Simulation summary

We ran PBEsol on rescaled r2SCAN geometries on the Mo_Ru-N_i pair in ruthenium in P6₃/mmc, no. 194 (96-site supercell, 3.63 Å apart, sharing 2 host neighbours, N beside 6 Ru) (remark: not checked against measurements; may not be converged with the k-mesh) and found that its binding energy (positive for attraction) is 0.034 eV.
When a missing O atom next to a Li-on-Mg substitution (VO–LiMg) in magnesium oxide (charge -1) is calculated with r2SCAN (remark: such values missed their lab check, which had only other elements; the frozen core may make Mg's shifts 10 to 20% too large), the initial-state Mg 2p core-level shift (CLS) in binding energy vs. pristine bulk, mean over 4 atoms 2.3 Å from the defect centre is -0.39 eV, the initial-state Mg 2p BE shift vs. pristine bulk (one atom, 3.1 Å from defect center) is -0.42 eV, the initial-state Mg 2p BE shift vs. pristine bulk (one atom, 3.2 Å from defect center) is -0.42 eV, the initial-state Mg 2p core-level shift (CLS) in binding energy vs. pristine bulk, mean over 4 atoms 3.7 Å from the defect centre is -0.41 eV and the initial-state Mg 2p core-level shift (CLS) in binding energy vs. pristine bulk, mean over 3 atoms 4.3 Å from the defect centre is -0.43 eV.
We ran HSE06 on r2SCAN geometries on an O atom (bonded to 4 In; 3.97 Å from the defect) at interstitial H (charge +1; as a hydroxyl; nearest metals In at 2.5 Å, In at 2.7 Å, In at 2.7 Å, In at 2.8 Å and In at 2.9 Å) in In-Ga-O in the amorphous phase (In:Ga at. ratio 2:1) (remark: such values missed their lab check; a learned potential made the glass) and found that its ¹⁷O NMR quadrupolar coupling parameter C_Q is 2.86 MHz.
We ran RPBE on cadmium telluride in F4̄3m, no. 216 (in compression along [111], other stresses relaxed) and found that its compressive true stress σ_true at 12% compressive strain is 4.85 GPa, its compressive true stress σ_true at 14% compressive strain is 5.49 GPa, its compressive true stress σ_true at 16% compressive strain is 6.12 GPa, its compressive true stress σ_true at 18% compressive strain is 6.68 GPa, its compressive true stress σ_true at 20% compressive strain is 7.23 GPa and its compressive true stress σ_true at 22% compressive strain is 7.72 GPa.